Computed values

When tetragonal Pb₂ThO₄ (lead thorium oxide) (P4/nmm, No. 129) (element: O, temperature: 1200, vacancies: 2) is calculated with PET-MAD corrected by r²SCAN+U, by classical dynamics, the log₁₀ of the oxygen self-diffusion coefficient (or its upper limit) from molecular dynamics with a DFT-corrected interatomic potential at 1200 K with 2% of O sites vacant is -6.06 cm²/s, the log O-ion conductivity (or upper bound) at 1200 K with 2% O vacancies is -0.56 log₁₀ of S/cm and the activation energy of oxygen self-diffusion with 2% vacancies on the oxygen sublattice from molecular dynamics with a DFT-corrected interatomic potential is 0.56 eV.